{"compound": "cubic MgScIrRh", "space_group": "F-43m", "method": "hybrid DFT (HSE06)", "remark": "without LO-TO splitting", "highest optical phonon frequency at Γ [cm^-1]": 315}
{"compound": "tetragonal TiNbRu2", "space_group": "P4/mmm", "system": "+3.6% shear strain between [100] and [001]", "method": "PET-OMAD-S (machine-learned potential)", "remark": "without LO-TO splitting", "highest optical phonon frequency at Γ [cm^-1]": 254}
{"compound": "Be2Zn2STe3", "space_group": "Pm", "method": "DFT (r2SCAN)", "remark": "without LO-TO splitting", "highest optical phonon frequency at Γ [cm^-1]": 511}
{"compound": "rhombohedral Pb3SnO6", "space_group": "R-3", "system": "at 6 GPa", "method": "PBEsol0", "remark": "without LO-TO splitting", "highest optical phonon frequency at Γ [cm^-1]": 768}
{"compound": "orthorhombic CsTlCaBrI3", "space_group": "Imm2", "method": "DFT (r2SCAN)", "remark": "without LO-TO splitting", "highest optical phonon frequency at Γ [cm^-1]": 228}
{"compound": "orthorhombic La3Al2", "space_group": "Immm", "system": "on the lattice of La3In2", "method": "DFT (PBEsol)", "remark": "without LO-TO splitting", "highest optical phonon frequency at Γ [cm^-1]": 264}
{"compound": "O", "space_group": "C2/m", "method": "r2SCAN+D3(BJ)", "remark": "without LO-TO splitting", "highest optical phonon frequency at Γ [cm^-1]": 1607}
{"compound": "monoclinic ordered Sc0.5In0.25Al0.25N", "space_group": "C2/m", "method": "BEEF-vdW", "remark": "without LO-TO splitting", "highest optical phonon frequency at Γ [cm^-1]": 638}